Simulation summary

According to DFT (PBEsol), Au_Co in SrCo2Al9 in P6/mmm, #191 (1 in 4) has a substitution energy of 1.7 eV.
At the vdW-DF-C09 level, a neutral Nb-on-Al antisite (site 1 of 4) in NbMoCoAl9 in P312 (36-atom cell) shows a DOS near E_F (about ±0.4 eV) of 0.626 states/eV per atom, a DOS spin polarization near E_F of -0.39 % and a largest local magnetic moment (spin contribution) of 0.249 Bohr magnetons.
According to DFT (r2SCAN), a neutral N vacancy (next to 2 Hf, 2 Ti and 2 Zr) in Hf3ZrTi2N6 in P1 (36-atom cell) has a DOS near E_F (about ±0.4 eV) of 0.373 states/eV per atom.
According to GLLB-SC, SnSi3Se8 in C2 has a computed energy band gap of 3.1 eV.
At the SevenNet-0 (machine-learned potential) level, CdAl4Sb4S in R3m shows an incompressibility of 48 GPa.
At the OFR2 level, P_V (site 1 of 3) in V5S8 in C2/m, #12 (20% P) shows a DOS near E_F (about ±0.4 eV) of 0.422 states/eV per atom, a DOS spin polarization near E_F of 62.29 %, a total spin moment m_s of the cell of 6.969 Bohr magnetons and a largest local magnetic moment (spin contribution) of 1.684 Bohr magnetons.
According to MS1, a neutral Fe vacancy (site 3 of 4) in Hf3Fe8Ga in Cm (36-atom cell, from the pure elements) (remark: doubtful: it includes the strain energy of another functional's geometry) has a defect formation enthalpy ΔH_f of 2.9 eV.
At the DFT (r2SCAN) level, the (10-10) surface of Fe3Al in P63/mmc (8.8 Å film) shows a workfunction of 4.5 eV.
According to MACE-MPA-0 (machine-learned potential), a NbRuP(010) slab in Pnma, #62 (5.6 Å film) has a γ_surf of 2.2 J/m².
At the DFT (PBEsol) level, Ag_Ti in CsCl-type TiCo (1 in 16) shows a DOS near E_F (about ±0.4 eV) of 1.041 states/eV per atom, a DOS spin polarization near E_F of 9.63 %, a total spin moment m_s of the cell of 7.319 Bohr magnetons and a largest local magnetic moment (spin contribution) of 0.693 Bohr magnetons.
According to DFT (r2SCAN), a TaW6(10-10) slab in R-3, #148 (3.4 Å film) has a workfunction of 4.6 eV.
At the DFT (PBEsol) level, Ru_Ti in AlB2-type TiB2 (1 in 8) shows a DOS near E_F (about ±0.4 eV) of 0.249 states/eV per atom.
At the vdW-DF2 level, a TiTaNbRu3(110) slab in P4mm, #99 (6.5 Å film) (remark: doubtful: it includes the strain energy of another functional's geometry) shows a γ_surf of 1.9 J/m².
At the MS-B86bl level, Ta4CN3 in P-6m2, #187 shows a DOS near E_F (about ±0.4 eV) of 0.349 states/eV per atom.
At the DFT (r2SCAN) level, neutral V_Pd (site 1 of 5) in Pd14AuBi in P4/mmm, #123 (32-atom cell) shows an average outward displacement of the defect's nearest neighbors of -0.053 Å and a maximum host-atom displacement of 0.084 Å.
At the DFT (r2SCAN) level, a CaMg3(10-11) slab in P6_3/mmc, #194 (11.8 Å film) shows a DOS near E_F (about ±0.2 eV) of 0.618 states/eV per atom.
According to optB88-vdW, Ti3MoZn2 in Cmmm, #65 (remark: doubtful: it includes the strain energy of another functional's geometry) has a formation energy per atom of -0.2 eV/atom.
At the DFT (r2SCAN) level, a Cs2SrMnBr6(10-10) slab in P-3m1, #164 (20.0 Å film) shows an E_vac − E_CBM of 2.2 eV.
At the DFT (r2SCAN) level, a MgCrF6(11-20) slab in P312, #149 (12.0 Å film) shows a largest local magnetic moment (spin contribution) of 1.845 Bohr magnetons.
At the DFT (r2SCAN) level, ScCuSnSe2Te in Cmcm, #63 shows a volume of 24 Å³/atom.
At the DFT (r2SCAN) level, BaCuO2 in P3_121, #152 shows an a-axis lattice constant of 5.691 Å and a lattice constant c of 6.943 Å.
At the mBEEF level, neutral V_In (site 5 of 6) in In2NP in Cm, #8 (36-atom cell) (remark: doubtful: the moment doesn't fit the electron count, so bands are partly filled on this k-mesh) shows a total spin moment m_s of the cell of 2.707 Bohr magnetons and a largest local magnetic moment (spin contribution) of 0.591 Bohr magnetons.
According to optB88-vdW, Bi_Ge (next to 4 Si) in ordered Si0.5Ge0.5 in P-4m2, #115 (1 in 32) (remark: doubtful: it includes the strain energy of another functional's geometry) has a substitution energy of 1.6 eV.
At the DFT (r2SCAN) level, neutral V_Pt in BaMg2PtSi in I4mm, #107 (25-atom cell, from the pure elements) shows a defect formation enthalpy ΔH_f of 2.4 eV.
At the mBEEF level, Cl_S (4-fold site) in RuCo8S8 in I4/mmm, #139 (1 in 16) (remark: doubtful: it includes the strain energy of another functional's geometry) shows a substitution energy of 1.2 eV.
At the r²SCAN+rVV10 level, Mn2VCo6Ge3 in Immm, #71 (remark: doubtful: it includes the strain energy of another functional's geometry) shows a formation energy per atom of -0.3 eV/atom.
At the OFR2 level, neutral V_Al in Pt2CuAl2 in P4/mbm, #127 (30-atom cell, from the pure elements) (remark: doubtful: it includes the strain energy of another functional's geometry) shows a defect formation enthalpy ΔH_f of 2.3 eV.
At the PET-OMAD-S (machine-learned potential) level, the (100) surface of CaMgSb2 in Pmmn (8.7 Å film) shows a γ_surf of 0.7 J/m².
At the DFT (r2SCAN) level, the (110) surface of Co2NiAg in P4mm (5.5 Å film) shows a workfunction of 4.6 eV.
At the r²SCAN+D3(BJ) level, Sb2SeTe2 in P2/m, #10 shows a formation energy per atom of -0.2 eV/atom.
According to DFT (r2SCAN), Rh4CoNi5 in C2/m, #12 has a computed energy band gap of 0.0 eV.
According to hybrid DFT (HSE06), an YZrCo2(110) slab in P4/mmm, #123 (6.8 Å film) has a computed energy band gap of 0.0 eV.